Calculated properties

| formula | system | theory | newly formed Cu–O bond distance in product 1 [Å] | MBO of the newly formed Cu–O bond in product 1 | Hirshfeld atomic charge of copper in product 1 [e] | d(H–O) of the new bond in the second product [Å] | BO_Mayer(H–O) of the new bond in product 2 |
|---|---|---|---|---|---|---|---|
| gas-phase protolysis Cu(P(CH3)3)(acac) + CH3OH → Cu(P(CH3)3)(CH3O) + Hacac | Hacac: acetylacetone (enol), acac: acetylacetonate | ωB97X-D3(BJ) | 1.80 | 0.87 | 0.25 | 1.01 | 0.86 |